Computed values

Task: estimate the r²SCAN result for CaPdTe [P6_3mc].
Answer: mean Bader charge (Ca) 1.46 e, mean Bader charge (Pd) -0.66 e and mean Bader charge (Te) -0.80 e

Task: estimate the r²SCAN result for TaMo2Fe9 [R-3m].
Answer: mean Bader charge (Ta) 1.17 e, mean Bader charge (Mo) 0.33 e and mean Bader charge (Fe) -0.20 e

Q: What does r²SCAN+rVV10 give for NaCdInCl6 [P-31c]?
A: The mean Bader charge (Na) is 0.89 e, the mean Bader charge (Cd) is 1.23 e, the mean Bader charge (In) is 1.76 e and the mean Bader charge (Cl) is -0.65 e.

Task: estimate the r²SCAN+rVV10 result for Rb4NaNp3S8 [R-3m].
Answer: mean Bader charge (Rb) 0.80 e, mean Bader charge (Na) 0.86 e, mean Bader charge (Np) 2.01 e and mean Bader charge (S) -1.26 e

Q: What does r²SCAN give for V2Mo4Ga3C3 [C2/c]?
A: The mean Bader charge (V) is 1.23 e, the mean Bader charge (Mo) is 0.83 e, the mean Bader charge (Ga) is -0.37 e and the mean Bader charge (C) is -1.56 e.

Task: estimate the r²SCAN result for SrPd4Si4 [I4/m].
Answer: mean Bader charge (Sr) 1.47 e, mean Bader charge (Pd) -0.94 e and mean Bader charge (Si) 0.57 e

Task: estimate the r²SCAN result for Zr2TiPd9 [P4/mmm].
Answer: mean Bader charge (Zr) 1.81 e, mean Bader charge (Ti) 1.55 e and mean Bader charge (Pd) -0.58 e

Task: estimate the r²SCAN result for Sc5AgAl4 [P4/mmm].
Answer: mean Bader charge (Sc) 1.34 e, mean Bader charge (Ag) -1.46 e and mean Bader charge (Al) -1.31 e

Q: What does r²SCAN give for Mg6ZnIn2 [P-62m]?
A: The mean Bader charge (Mg) is 1.41 e, the mean Bader charge (Zn) is -3.28 e and the mean Bader charge (In) is -2.58 e.

Q: What does r²SCAN+U give for BaCrP2O7 [P-1]?
A: The mean Bader charge (Ba) is 1.71 e, the mean Bader charge (Cr) is 1.53 e, the mean Bader charge (P) is 3.86 e and the mean Bader charge (O) is -1.57 e.

Q: What does r²SCAN give for VCu5Au6 [Immm]?
A: The mean Bader charge (V) is 1.23 e, the mean Bader charge (Cu) is 0.33 e and the mean Bader charge (Au) is -0.48 e.

Q: What does r²SCAN give for Zr3RhIr2 [Immm]?
A: The mean Bader charge (Zr) is 1.71 e, the mean Bader charge (Rh) is -1.16 e and the mean Bader charge (Ir) is -1.98 e.

Task: estimate the r²SCAN result for Sc3MgPd12 [P4/mmm].
Answer: mean Bader charge (Sc) 1.66 e, mean Bader charge (Mg) 1.61 e and mean Bader charge (Pd) -0.55 e

Task: estimate the r²SCAN result for La3Pt2Sn3 [Cmcm].
Answer: mean Bader charge (La) 1.49 e, mean Bader charge (Pt) -1.55 e and mean Bader charge (Sn) -0.46 e

Task: estimate the r²SCAN result for Na3Np2HfS6 [C2/m].
Answer: mean Bader charge (Na) 0.86 e, mean Bader charge (Np) 1.79 e, mean Bader charge (Hf) 2.13 e and mean Bader charge (S) -1.38 e

Task: estimate the r²SCAN result for PdPt5P [P4/mmm].
Answer: mean Bader charge (Pd) 0.11 e, mean Bader charge (Pt) -0.11 e and mean Bader charge (P) 0.45 e

Q: What does r²SCAN give for Sr2MgAu4Ge3 [P-4m2]?
A: The mean Bader charge (Sr) is 1.43 e, the mean Bader charge (Mg) is 1.54 e, the mean Bader charge (Au) is -1.09 e and the mean Bader charge (Ge) is -0.02 e.

Q: What does r²SCAN+U give for spinel Mn2FeO4 [I4_1/amd]?
A: The mean Bader charge (Mn) is 1.80 e, the mean Bader charge (Fe) is 1.48 e and the mean Bader charge (O) is -1.27 e.

Q: What does r²SCAN give for Li4Y3AsS8 [R-3m]?
A: The mean Bader charge (Li) is 0.91 e, the mean Bader charge (Y) is 2.01 e, the mean Bader charge (As) is 0.96 e and the mean Bader charge (S) is -1.33 e.

Q: What does r²SCAN give for Sc2Mg2IrIn6 [P4/mmm]?
A: The mean Bader charge (Sc) is 1.34 e, the mean Bader charge (Mg) is 1.42 e, the mean Bader charge (Ir) is -1.36 e and the mean Bader charge (In) is -0.69 e.

Task: estimate the r²SCAN result for Nb6FeNi [Pm-3].
Answer: mean Bader charge (Nb) 0.36 e, mean Bader charge (Fe) -0.94 e and mean Bader charge (Ni) -1.21 e

Task: estimate the r²SCAN result for Fe3Ni3Ga2 [Pmmm].
Answer: mean Bader charge (Fe) 0.25 e, mean Bader charge (Ni) -0.36 e and mean Bader charge (Ga) 0.17 e

Task: estimate the r²SCAN result for Co2Ni3Ir [Cmmm].
Answer: mean Bader charge (Co) 0.28 e, mean Bader charge (Ni) 0.02 e and mean Bader charge (Ir) -0.64 e

Task: estimate the r²SCAN result for K6AgF12 [R-3].
Answer: mean Bader charge (K) 0.90 e, mean Bader charge (Ag) 1.57 e and mean Bader charge (F) -0.58 e

Task: estimate the r²SCAN+rVV10 result for C3H15Cl3MnNO3P [P21].
Answer: mean Bader charge (N) -1.13 e, mean Bader charge (H) 0.31 e, mean Bader charge (Mn) 1.53 e, mean Bader charge (C) -0.66 e, mean Bader charge (P) 3.22 e and mean Bader charge (O) -1.35 e

Q: What does r²SCAN give for PdTeSe [P2_1/m]?
A: The mean Bader charge (Pd) is 0.05 e, the mean Bader charge (Te) is 0.22 e and the mean Bader charge (Se) is -0.26 e.

Task: estimate the r²SCAN result for Pd2Pt3Cu2 [C2/m].
Answer: mean Bader charge (Pd) -0.01 e, mean Bader charge (Pt) -0.19 e and mean Bader charge (Cu) 0.30 e

Task: estimate the r²SCAN result for Ta4Ir5Zn [P4/mmm].
Answer: mean Bader charge (Ta) 1.37 e, mean Bader charge (Ir) -1.20 e and mean Bader charge (Zn) 0.53 e

Task: estimate the r²SCAN result for Yb2Cu4As3 [P-62m].
Answer: mean Bader charge (Yb) 1.45 e, mean Bader charge (Cu) 0.06 e and mean Bader charge (As) -1.05 e

Q: What does r²SCAN give for Pb2YSbO6 [Fm-3m]?
A: The mean Bader charge (Pb) is 1.40 e, the mean Bader charge (Y) is 2.24 e, the mean Bader charge (Sb) is 3.11 e and the mean Bader charge (O) is -1.36 e.

Task: estimate the r²SCAN result for TaNb6Sn [Pm-3].
Answer: mean Bader charge (Ta) -0.33 e, mean Bader charge (Nb) 0.23 e and mean Bader charge (Sn) -1.07 e

Task: estimate the r²SCAN result for Pt7Bi [Fm-3m].
Answer: mean Bader charge (Pt) -0.17 e and mean Bader charge (Bi) 1.16 e